DFT results

| compound | symmetry | functional | result |
|---|---|---|---|
| ZnIn2 | Fm-3m, #225 | DFT (r2SCAN) | dNN(Zn–In) 2.83 Å |
| VZn3Ga3 | R-3m, #166 | DFT (r2SCAN) | dNN(V–Ga) 2.64 Å; smallest zinc–zinc separation d_min 2.64 Å |
| BaYb2Sb2 | P-3m1, #164 | r2SCAN+rVV10 | dNN(Yb–Sb) 3.10 Å; dNN(Ba–Sb) 3.62 Å |
| ZrRhAl5 | P4/mmm, #123 | DFT (r2SCAN) | dNN(Rh–Al) 2.50 Å; smallest aluminum–aluminum separation d_min 2.73 Å; dNN(Zr–Al) 2.90 Å |
| Nb12MoIn3 | Pmmm | DFT (r2SCAN) | smallest niobium–niobium separation d_min 2.49 Å; dNN(Nb–Mo) 2.87 Å; dNN(Nb–In) 2.95 Å |
| Sr2PdTiO6 | P2_1/c, #14 | DFT (r2SCAN) | dNN(Ti–O) 1.95 Å; dNN(Pd–O) 1.99 Å; dNN(Sr–O) 2.54 Å |
| PdPt4Ag | P4/mmm, #123 | DFT (r2SCAN) | smallest silver–silver separation d_min 2.77 Å; dNN(Pd–Pt) 2.77 Å; smallest platinum–platinum separation d_min 2.77 Å |
| NdFe2Si2 | I4/mmm | DFT (r2SCAN) | dNN(Fe–Si) 2.42 Å; dNN(Nd–Si) 3.06 Å |
| ScNi2Pd | P4/mmm | DFT (r2SCAN) | dNN(Ni–Pd) 2.67 Å; dNN(Sc–Ni) 2.67 Å |
| CsBeScTe3 | Cmcm, #63 | r2SCAN+rVV10 | dNN(Be–Te) 2.46 Å; dNN(Sc–Te) 2.91 Å; dNN(Cs–Te) 3.79 Å |
| CaAsP2 | P-1, #2 | DFT (r2SCAN) | smallest phosphorus–phosphorus separation d_min 2.19 Å; dNN(As–P) 2.32 Å; dNN(Ca–As) 2.95 Å |
| BaIrSb2 | Cmcm, #63 | r2SCAN+rVV10 | dNN(Ir–Sb) 2.60 Å; dNN(Ba–Sb) 3.58 Å |
| NiCoSb2S2 | P2_1, #4 | DFT (r2SCAN) | dNN(Co–S) 2.34 Å; dNN(Ni–S) 2.38 Å; dNN(Co–Sb) 2.51 Å; dNN(Sb–S) 2.51 Å |
| C5H7N3S | P21/c | r2SCAN+rVV10 | dNN(H–N) 1.03 Å; dNN(C–H) 1.09 Å; dNN(C–N) 1.17 Å; dNN(C–S) 1.74 Å |
| La10Sn3Bi3 | P-62m, #189 | DFT (r2SCAN) | dNN(La–Bi) 3.29 Å; dNN(La–Sn) 3.29 Å; smallest lanthanum–lanthanum separation d_min 3.35 Å |
| CaLa2YAs4 | P2/m, #10 | r2SCAN+rVV10 | dNN(Y–As) 2.95 Å; dNN(Ca–As) 3.00 Å; dNN(La–As) 3.03 Å |